Simulation summary

Formula; Case; Method; Remark; Formation energy (against Al(s), CH4(g) and H2(g)) [eV]; Change in adsorption energy from the clean surface (positive if weaker) [eV]
Cu-precovered (21.9 nm⁻²), Al-terminated θ-CuAl2(001) with adsorbed Al(CH3)2; slab cell with a surface area of 1.46 nm²; optB88-vdW//rev-vdW-DF2; "the same calculation in rev-vdW-DF2 missed its lab check on clean surfaces; the surface itself rearranges; the layer rearranges into a lower form than its reference; an adsorbed state may be short-lived; the layer has a lower arrangement that the search missed; the layer is metastable"; -0.17; -0.83